Calculated properties

compound  space group  system  functional  remark  result
NbMoO₄  C2/m, #12  -  r2SCAN  -  density of states within about 0.4 eV of the Fermi energy 0.278 states/eV per atom
Ta₅VC₃N₃  Imm2, #44  -  PBE  -  density of states within about 0.4 eV of the Fermi energy 0.335 states/eV per atom
NbWV₂Ge₈  Pmmm, #47  -  PBEsol  -  density of states within about 0.4 eV of the Fermi energy 0.373 states/eV per atom
VNbO₄  Pmma, #51  -3% uniaxial strain along [010]  PBE  -  density of states within about 0.4 eV of the Fermi energy 0.424 states/eV per atom; spin polarization P close to the Fermi level 49.36 %; maximum local spin moment 1.073 Bohr magnetons; E_strain 9.594 meV per atom; axial stress under uniaxial loading (tensile positive) -5.461 GPa
V3MoNi8  C2/m  +3.6% shear strain between [001] and [010]  PBEsol  -  density of states within about 0.4 eV of the Fermi energy 0.805 states/eV per atom; E_strain 6.639 meV per atom; shear stress 5.282 GPa
ZnMnTe2  Pmmm  +0.75% biaxial strain in the (010) plane  PBEsol  -  density of states within about 0.4 eV of the Fermi energy 0.305 states/eV per atom; maximum local spin moment 3.822 Bohr magnetons; E_strain 0.741 meV per atom; ⟨σ∥⟩ (tension positive) 0.803 GPa
Ti₃MoAl₈  Amm2, #38  +1.5% uniaxial strain along [100], other dimensions held  LDA  -  density of states within about 0.4 eV of the Fermi energy 0.584 states/eV per atom
CuGa₄  Im3̄m, #229  -  r2SCAN  -  density of states within about 0.4 eV of the Fermi energy 0.375 states/eV per atom
nickel monoxide (NiO)  -  atomically thin sheet, on the lattice of SnO  LDA+U  -  density of states within about 0.4 eV of the Fermi energy 0.481 states/eV per atom; spin polarization P close to the Fermi level -49.87 %; maximum local spin moment 1.257 Bohr magnetons
MoFeIr2B2  Pmn21  +2% biaxial strain in the (010) plane  PW91  -  density of states within about 0.4 eV of the Fermi energy 0.589 states/eV per atom; spin polarization P close to the Fermi level -10.55 %; maximum local spin moment 2.516 Bohr magnetons
SiC  Pmm2  -  GFN1-xTB (tight binding)  -  density of states within about 0.4 eV of the Fermi energy 0.207 states/eV per atom
Ru₂Si  Pnma, #62  +2% biaxial strain in the (100) plane  r2SCAN  -  density of states within about 0.4 eV of the Fermi energy 0.771 states/eV per atom; E_strain 15.52 meV per atom; ⟨σ∥⟩ (tension positive) 9.268 GPa
LiZnC₁₂  P6/mmm, #191  -  r2SCAN  doubtful: it relaxed to a cell whose proportions differ from the given one's by over 8%  density of states within about 0.4 eV of the Fermi energy 0.126 states/eV per atom
NdNiPdAl₃  P6₃/mmc, #194  -  PBEsol  doubtful  density of states within about 0.4 eV of the Fermi energy 1.426 states/eV per atom; spin polarization P close to the Fermi level 59.01 %
PbSi3C3Sn  P3m1  +3% uniaxial strain along [11-20], other dimensions held  rev-vdW-DF2  doubtful: the cells may differ in a second way, such as a distortion that only some of them made, so their differences needn't come from the stated change  density of states within about 0.4 eV of the Fermi energy 0.213 states/eV per atom; E_strain 9.100 meV per atom
Hf₃NbO₈  P4̄m2, #115  -  SCAN  doubtful  density of states within about 0.4 eV of the Fermi energy 0.257 states/eV per atom
CoAuSe₄  P2₁/c, #14  -1% biaxial strain in the (001) plane  PBE  -  density of states within about 0.4 eV of the Fermi energy 0.535 states/eV per atom; E_strain 1.643 meV per atom; ⟨σ∥⟩ (tension positive) -1.306 GPa
ordered Sn₀.₂₅Si₁.₇₅GeC  P3m1, #156  +1.6% biaxial strain in the (0001) plane, other dimensions held  PBEsol  -  density of states within about 0.4 eV of the Fermi energy 0.125 states/eV per atom; ⟨σ∥⟩ (tension positive) 3.582 GPa
LiMg₆MnO₈  P4/mmm, #123  -1% biaxial strain in the (100) plane  PBEsol  -  density of states within about 0.4 eV of the Fermi energy 0.046 states/eV per atom; maximum local spin moment 3.143 Bohr magnetons; E_strain 1.858 meV per atom; ⟨σ∥⟩ (tension positive) -3.237 GPa
Sn₄Ge₇Si  P3m1, #156  +1.6% biaxial strain in the (0001) plane, other dimensions held  r2SCAN+rVV10  -  density of states within about 0.4 eV of the Fermi energy 0.106 states/eV per atom
HfNb₂VO₈  Cmmm, #65  +1.6% uniaxial strain along [001], other dimensions held  r2SCAN  doubtful: the average over energy may be far from the value at the Fermi level itself, and can even change the other way  density of states within about 0.4 eV of the Fermi energy 0.202 states/eV per atom
MgMn₄O₈  R3̄m, #166  no spin  PBEsol  doubtful  density of states within about 0.4 eV of the Fermi energy 1.231 states/eV per atom
Ti₂CdSi  I4/mmm, #139  -  r2SCAN  -  density of states within about 0.4 eV of the Fermi energy 0.682 states/eV per atom; energy per atom referenced to the Pmmm atomic arrangement 6.605 meV per atom
Ta₆MnCoC₈  C2/m, #12  +2% biaxial strain in the (100) plane  PBEsol  -  density of states within about 0.4 eV of the Fermi energy 0.474 states/eV per atom; E_strain 13.23 meV per atom; ⟨σ∥⟩ (tension positive) 10.49 GPa
Nb₅MoN₆  Amm2, #38  -2% uniaxial strain along [010]  rev-vdW-DF2  -  density of states within about 0.4 eV of the Fermi energy 0.210 states/eV per atom
Ru₃PtNi₃Ge₄  P3m1, #156  -  PBE  -  density of states within about 0.4 eV of the Fermi energy 0.715 states/eV per atom
TaNb₂Mo₃Co₇  R3m, #160  -  PBEsol  -  density of states within about 0.4 eV of the Fermi energy 1.247 states/eV per atom; spin polarization P close to the Fermi level -0.50 %; maximum local spin moment 0.127 Bohr magnetons
TiIr3O8  Cmmm  -2% uniaxial strain along [001]  PBE  doubtful: the average over energy may be far from the value at the Fermi level itself, and can even change the other way  density of states within about 0.4 eV of the Fermi energy 0.410 states/eV per atom
ordered Zr₀.₁₂₅Ti₀.₈₇₅Si  Amm2, #38  -0.8% biaxial strain in the (100) plane  PBE  -  density of states within about 0.4 eV of the Fermi energy 0.580 states/eV per atom
vanadium(III) nitride (VN)  I4/mmm, #139  -  PBEsol  -  density of states within about 0.4 eV of the Fermi energy 0.836 states/eV per atom; maximum local spin moment 0.000 Bohr magnetons
TaWCrC  P-3m1  P-3m1 order with 0% unlike pairs  WC  -  density of states within about 0.4 eV of the Fermi energy 0.786 states/eV per atom
In₆O  R3̄m, #166  -  r2SCAN  -  density of states within about 0.4 eV of the Fermi energy 0.296 states/eV per atom